With AM05, we obtain for Mo₂TaW₃ (space group Amm2) (+2.25% shear deformation between [100] and [001]) a DOS within ~0.2 eV of E_F of 0.436 states/eV per atom.